Calculated properties

DFT-PBEsol gives a sheet of HSnPSe3 a thickness excluding van der Waals radii of 5.418 Å, a unit-cell edge length a of 4.361 Å, a cell length b of 9.890 Å and an average Se-site bond length (first coordination sphere) of 2.200 Å.
DFT (r2SCAN) gives a sheet of H2FeO2 (-0.5% biaxial strain in its plane) a thickness excluding van der Waals radii of 3.987 Å, a smallest first-neighbour distance of iron of 2.122 Å and a maximum first-shell bond length around iron of 2.122 Å.